Calculated properties

PBE0-D3(BJ) on r²SCAN+rVV10 geometries predicts that one H2 molecule in amorphous Na2Si2O5 (at one cell's bottleneck, in a ring of 2 Na, 3 Si and 5 O atoms, centred 2 Å from the nearest atom of the undisturbed glass, closest contact H to O 2.15 Å) (remark: not checked against measurements; a learned potential made the glass; a lower path may be missing) has an activation energy for permeation, from the gas phase to the top of the easiest path through the glass of 0.74 eV and an energy barrier for diffusion along the easiest path through the glass (highest point minus lowest-energy site) of 0.95 eV.
rev-vdW-DF2 on r²SCAN+rVV10 geometries gives one triplet O2 molecule in amorphous As2Se3 network (remark: not checked against measurements; a learned potential made the glass; the search can miss sites where the gas takes an electron or reacts; in some cells a lower path may be missing, or the top is approximate, as no saddle converged, or what the saddle joins is unconfirmed, or the barrier is only a lower bound for its path, or one of the path's saddles is unconfirmed, so the barrier may be too low) a median permeation activation energy E_P (5 cells, maximum along the most favorable pathway through the glass, measured from the free gas) of 0.50 eV and a median diffusion activation energy E_D (5 cells, maximum along the most favourable pathway through the glass, measured from the most stable site) of 0.67 eV.
rev-vdW-DF2 on r²SCAN+rVV10 geometries gives one Ne atom in amorphous LaAlO3 (remark: not checked against measurements; a learned potential made the glass; in some cells the top is approximate, as no saddle converged) a median permeation activation energy E_P (5 cells, maximum along the most favorable pathway through the glass, measured from the free gas) of 1.94 eV.
r²SCAN on r²SCAN+rVV10 geometries predicts that one Ar atom in amorphous Ga2O3 network (at one cell's bottleneck, in a ring of 5 Ga and 5 O atoms, centred 1.67 Å from the nearest atom of the undisturbed glass, closest contact Ar to O 2.36 Å) (remark: not checked against measurements; a learned potential made the glass; bonds of the glass change; a lower path may be missing; the top is approximate, as no saddle converged) has an activation energy for permeation, from the gas phase to the top of the easiest path through the glass of 5.02 eV and an energy barrier for diffusion along the easiest path through the glass (highest point minus lowest-energy site) of 4.50 eV.
r²SCAN+rVV10 gives one Cl2 molecule in amorphous TiSi2O6 network (at one cell's bottleneck, in a ring of 7 Si and 7 O atoms, centred 1.69 Å from the nearest atom of the undisturbed glass, closest contact Cl to O 2.75 Å) (remark: not checked against measurements; a learned potential made the glass; for the intact gas, which may also react with the glass) an activation energy for permeation, from the gas phase to the top of the easiest path through the glass of 1.63 eV, an energy barrier for diffusion along the easiest path through the glass (highest point minus lowest-energy site) of 2.34 eV and a zero-point vibrational energy correction to the permeation barrier height of 0.05 eV.
r²SCAN on r²SCAN+rVV10 geometries predicts that one Xe atom in hydrogenated a-SiCN containing 21 atom % H (Si46N32C26H28 supercell) (at one cell's bottleneck, in a ring of 11 Si, 4 C and 7 N atoms, centred 1.66 Å from the nearest atom of the undisturbed glass, closest contact Xe to H 2.37 Å) (remark: not checked against measurements; the glass is a bond-switching model; counted from a lower form of the glass) has an activation energy for permeation, from the gas phase to the top of the easiest path through the glass of 4.34 eV and an energy barrier for diffusion along the easiest path through the glass (highest point minus lowest-energy site) of 4.29 eV.
r²SCAN on r²SCAN+rVV10 geometries predicts that one Ne atom in amorphous Al2SiO5 (at one cell's bottleneck, in a ring of 3 Al, 3 Si and 6 O atoms, centred 1.65 Å from the nearest atom of the undisturbed glass, closest contact Ne to O 2.29 Å) (remark: not checked against measurements; a learned potential made the glass; bonds of the glass change) has an activation energy for permeation, from the gas phase to the top of the easiest path through the glass of 1.12 eV and an energy barrier for diffusion along the easiest path through the glass (highest point minus lowest-energy site) of 1.17 eV.
rev-vdW-DF2 on r²SCAN+rVV10 geometries gives one Xe atom in amorphous GeSe2 network (closest guest–host pair Xe···Se at 3.29 Å, in one cell's bottleneck centred 2.04 Å from the nearest atom of the glass without the guest) (remark: not checked against measurements; a learned potential made the glass; the top is approximate, as no saddle converged) an activation energy for permeation, from the gas phase to the top of the easiest path through the glass of 1.21 eV and an energy barrier for diffusion along the easiest path through the glass (highest point minus lowest-energy site) of 1.30 eV.
r²SCAN+rVV10 gives one NH3 molecule in silicon-rich hydrogenated amorphous silicon nitride (SiN:H) with 13% H (modelled as Si52N56H16) (at one cell's bottleneck, centred 1.74 Å from the nearest atom of the undisturbed glass, closest contact H to N 1.57 Å) (remark: not checked against measurements; the glass is a bond-switching model; for the intact gas, which may also react with the glass; the gas reacts beyond the saddle; a lower path may be missing) an activation energy for permeation, from the gas phase to the top of the easiest path through the glass of 4.38 eV, an energy barrier for diffusion along the easiest path through the glass (highest point minus lowest-energy site) of 4.96 eV and a zero-point vibrational energy correction to the permeation barrier height of 0.15 eV.
r²SCAN on r²SCAN+rVV10 geometries predicts that one Xe atom in a-Si:H (10% H, H12Si108 cell) (at one cell's bottleneck, in a ring of 12 Si atoms, centred 2.44 Å from the nearest atom of the undisturbed glass, closest contact Xe to Si 2.78 Å) (remark: not checked against measurements; a learned potential made the glass; one of the path's saddles is unconfirmed, so the barrier may be too low; a lower path may be missing) has an activation energy for permeation, from the gas phase to the top of the easiest path through the glass of 6.81 eV and an energy barrier for diffusion along the easiest path through the glass (highest point minus lowest-energy site) of 6.61 eV.
PBE0-D3(BJ) on r²SCAN+rVV10 geometries gives one Ar atom in amorphous La2Si2O7 network (at one cell's bottleneck, in a ring of 4 La, 1 Si and 5 O atoms, centred 1.68 Å from the nearest atom of the undisturbed glass, closest contact Ar to O 2.60 Å) (remark: not checked against measurements; a learned potential made the glass; bonds of the glass change; one of the path's saddles is unconfirmed, so the barrier may be too low) an activation energy for permeation, from the gas phase to the top of the easiest path through the glass of 2.18 eV and an energy barrier for diffusion along the easiest path through the glass (highest point minus lowest-energy site) of 1.70 eV.
rev-vdW-DF2 on r²SCAN+rVV10 geometries predicts that one triplet O2 molecule in amorphous GeO2 network (at one cell's bottleneck, in a ring of 7 Ge and 7 O atoms, centred 2.33 Å from the nearest atom of the undisturbed glass, closest contact O to O 2.65 Å) (remark: not checked against measurements; a learned potential made the glass; the search can miss sites where the gas takes an electron or reacts) has an activation energy for permeation, from the gas phase to the top of the easiest path through the glass of 0.37 eV and an energy barrier for diffusion along the easiest path through the glass (highest point minus lowest-energy site) of 0.59 eV.